Computed values

amorphous indium gallium zinc oxide with an atomic ratio of In:Ga:Zn = 1:4:1, O atom (bonded to 2 In, 1 Ga and 1 Zn at 1.94 to 2.16 Å), defect-free, quenched sample 4 / LAK on r2SCAN geometries (remark: such values missed their lab check; a learned potential made the glass) / NQCC C_Q for ¹⁷O 1.91 MHz
a-InZnO (In:Zn = 1:3), O atom (bonded to 1 In and 3 Zn; 3.80 Å from the defect) at an O vacancy holding one H (charge +1; as H on metal; the missing O was bonded to 3 In and 1 Zn; nearest metals In at 2.0 Å, In at 2.3 Å, Zn at 2.6 Å, In at 2.7 Å and In at 3.6 Å) / r2SCAN meta-GGA (remark: such values missed their lab check; a learned potential made the glass) / NQCC C_Q for ¹⁷O 3.62 MHz / EFG asymmetry parameter η 0.88
a-GaZnO (Ga:Zn = 5:1), O atom (bonded to 2 Ga; to 2 Ga and 1 Zn without the defect; 3.84 Å from the defect) at interstitial H (charge -1; as a hydroxyl; nearest metals Ga at 2.3 Å, Ga at 2.4 Å, Ga at 2.6 Å, Ga at 2.7 Å and Zn at 3.1 Å) / HSE06 on r2SCAN geometries (remark: such values missed their lab check; a learned potential made the glass; metals trap two of the electrons; the sign means little, as η is near 1) / NQCC C_Q for ¹⁷O -4.82 MHz
amorphous In-Ga oxide (In:Ga = 1:5), O atom (bonded to 3 Ga at 1.88 to 2.08 Å), defect-free, quenched sample 5 / r2SCAN with semicore states (remark: such values missed their lab check; a learned potential made the glass) / NQCC C_Q for ¹⁷O 4.26 MHz
a-InGaO (In:Ga = 2:1), O atom (bonded to 3 In and 1 Ga; 3.69 Å from the defect) at an O vacancy holding one H (charge -1; as H on metal; the missing O was bonded to 1 In and 2 Ga; nearest metals In at 1.5 Å, Ga at 2.1 Å, Ga at 2.1 Å, In at 3.2 Å and Ga at 3.4 Å) / HSE06 on r2SCAN geometries (remark: such values missed their lab check; a learned potential made the glass; the structure isn't a minimum in HSE06; it may ionize in a larger cell; metals trap two of the electrons, and in HSE06 such forms are almost never as stable as charge +1) / NQCC C_Q for ¹⁷O 2.85 MHz
amorphous In-Zn oxide (In:Zn = 1:2), O atom (bonded to 2 In and 2 Zn at 1.92 to 2.25 Å), defect-free, quenched sample 6 / r2SCAN with semicore states (remark: such values missed their lab check; a learned potential made the glass; the sign means little, as η is near 1) / NQCC C_Q for ¹⁷O 1.52 MHz
amorphous indium gallium zinc oxide with an atomic ratio of In:Ga:Zn = 2:3:1, O atom (bonded to 1 In and 2 Ga; 3.29 Å from the defect) at an O vacancy holding one H (charge -1; as H on metal; the missing O was bonded to 2 In and 2 Ga; nearest metals Ga at 1.8 Å, In at 2.4 Å, Ga at 2.5 Å, In at 3.1 Å and In at 3.3 Å) / LAK on r2SCAN geometries (remark: such values missed their lab check; a learned potential made the glass; it may ionize in a larger cell; metals trap two of the electrons, and in HSE06 such forms are almost never as stable as charge +1) / NQCC C_Q for ¹⁷O 5.18 MHz
a-InZnO (In:Zn = 2:1), O atom (of a hydroxyl; neighbours Zn at 1.98 Å (which has 4 O), Zn at 2.22 Å (5 O), In at 2.28 Å (6 O); H at 0.990 Å; 0.99 Å from the defect) at interstitial H (charge -1; as a hydroxyl; nearest metals Zn at 2.1 Å, Zn at 2.4 Å, In at 2.7 Å, In at 2.8 Å and In at 2.9 Å) / LAK on r2SCAN geometries (remark: such values missed their lab check; a learned potential made the glass; it may ionize in a larger cell; metals trap two of the electrons, and in HSE06 such forms are almost never as stable as charge +1) / NQCC C_Q for ¹⁷O -5.37 MHz / EFG asymmetry parameter η 0.36
amorphous indium gallium zinc oxide with an atomic ratio of In:Ga:Zn = 10:1:1, O atom (bonded to 2 In and 1 Ga; 3.94 Å from the defect) at an O vacancy (charge +2; the missing O was bonded to 4 In; nearest metals In at 2.2 Å, In at 2.4 Å, In at 2.7 Å, In at 2.8 Å and In at 3.5 Å) / r2SCAN meta-GGA (remark: such values missed their lab check; a learned potential made the glass) / NQCC C_Q for ¹⁷O 5.29 MHz / EFG asymmetry parameter η 0.35
a-GaZnO (Ga:Zn = 2:1), O atom (bonded to 2 Ga and 1 Zn; 3.11 Å from the defect) at an O vacancy (charge +2; the missing O was bonded to 3 Ga; nearest metals Ga at 2.7 Å, Ga at 2.7 Å, Ga at 3.3 Å, Zn at 3.3 Å and Ga at 3.3 Å) / HSE06 on r2SCAN geometries (remark: such values missed their lab check; a learned potential made the glass) / NQCC C_Q for ¹⁷O 5.67 MHz
amorphous indium gallium zinc oxide with an atomic ratio of In:Ga:Zn = 2:1:3, O atom (bonded to 3 In and 1 Zn; 3.07 Å from the defect) at an O vacancy holding one H (charge -1; as H on metal; the missing O was bonded to 2 In and 2 Zn; nearest metals In at 1.4 Å, In at 2.3 Å, Zn at 2.4 Å, Zn at 3.1 Å and Zn at 3.1 Å) / r2SCAN meta-GGA (remark: such values missed their lab check; a learned potential made the glass; it may ionize in a larger cell; metals trap two of the electrons, and in HSE06 such forms are almost never as stable as charge +1) / NQCC C_Q for ¹⁷O 4.27 MHz / EFG asymmetry parameter η 0.32
amorphous indium gallium zinc oxide with an atomic ratio of In:Ga:Zn = 1:2:1, O atom (bonded to 3 Ga; 2.83 Å from the defect) at an O vacancy holding one H (charge -1; as H on metal; the missing O was bonded to 1 In and 2 Ga; nearest metals Ga at 1.7 Å, Ga at 2.1 Å, Ga at 2.5 Å, In at 3.2 Å and In at 3.4 Å) / r2SCAN meta-GGA (remark: such values missed their lab check; a learned potential made the glass; metals trap two of the electrons, and in HSE06 such forms are almost never as stable as charge +1; includes a lasting rearrangement of the glass; the sign means little, as η is near 1) / NQCC C_Q for ¹⁷O -3.07 MHz / EFG asymmetry parameter η 1
amorphous In-Ga oxide (In:Ga = 1:2), O atom (bonded to 1 In and 2 Ga; to 2 In and 1 Ga without the defect; 3.18 Å from the defect) at an O vacancy with one H 4.3 Å away (charge +1; as H on metal; the missing O was bonded to 1 In and 2 Ga; the metals nearest to the vacant site are Ga at 1.9 Å, In at 2.0 Å, Ga at 2.3 Å, In at 2.9 Å and Ga at 3.5 Å) / LAK on r2SCAN geometries (remark: such values missed their lab check; a learned potential made the glass) / NQCC C_Q for ¹⁷O -4.53 MHz
amorphous In-Ga-Zn oxide (In:Ga:Zn = 3:2:1), O atom (bonded to 2 In and 1 Ga at 1.84 to 2.16 Å), defect-free, quenched sample 4 / r2SCAN with semicore states (remark: such values missed their lab check; a learned potential made the glass) / NQCC C_Q for ¹⁷O 3.66 MHz
amorphous indium gallium zinc oxide with an atomic ratio of In:Ga:Zn = 3:1:1, O atom (bonded to 3 In and 1 Zn at 2.02 to 2.41 Å), defect-free, quenched sample 7 / r2SCAN with semicore states (remark: such values missed their lab check; a learned potential made the glass) / NQCC C_Q for ¹⁷O 2.14 MHz
a-GaZnO (Ga:Zn = 1:1), O atom (bonded to 1 Ga and 3 Zn at 1.85 to 2.04 Å), defect-free, quenched sample 6 / LAK on r2SCAN geometries (remark: such values missed their lab check; a learned potential made the glass) / NQCC C_Q for ¹⁷O -1.71 MHz